| Formula | Symmetry | System | Functional | Remark | Result | experimental value |
|---|---|---|---|---|---|---|
| tetragonal NbCrPt$_{6}$ | P4/mmm | - | PBEsol | - | average DOS within approximately ±0.2 eV of the Fermi level 0.796 states/eV per atom; spin polarisation in the vicinity of the Fermi level 63.47 %; largest local magnetic moment (spin contribution) 2.951 Bohr magnetons | - |
| RbKZnSe | F-43m | - | HSE06 | - | effective mass of electrons 0.44 m_e | - |
| hexagonal Ni$_{3}$N | - | +1% (10$\bar{1}$0) biaxial strain | r2SCAN+rVV10 | - | average DOS within approximately ±0.2 eV of the Fermi level 0.575 states/eV per atom | - |
| NdIrSb | I41md | at 3 GPa | PBEsol | - | net magnetic moment μ 1.04 μB per atom | - |
| CuAgBiO3 | Pc | - | PBEsol | - | lattice parameter a 6.147 Å; lattice constant b 5.910 Å; c lattice constant 10.74 Å; crystallographic density D$_{x}$ 8.501 g/cm³; average nearest-neighbor distance 2.035 Å; angle between the a and c axes of the conventional cell 120.9 degrees | - |
| orthorhombic PuIn$_{2}$ | Cmmm | - | HISS | not the ground state | average DOS within approximately ±0.4 eV of the Fermi level 0.330 states/eV per atom; largest local magnetic moment (spin contribution) 4.997 Bohr magnetons | - |
| PtSe2 | P21/c | - | HSE06 | - | calculated band gap 1.90 eV | PtSe2 (1T, P-3m1): band gap 0.62 eV (film, bilayer, scanning tunneling spectroscopy) |
| Cd3SeTe2 | C222 | - | PET-OMAD-S (machine-learned potential) | - | shear modulus (VRH average) 17.95 GPa; aggregate Young's modulus Y (VRH) 48.00 GPa; ν (Hill average) 0.337; longitudinal wave speed c$_{L}$ in a polycrystal 3.345 km s⁻¹; polycrystalline transverse sound velocity 1.660 km s⁻¹; Debye temperature from elastic constants 181.5 K | - |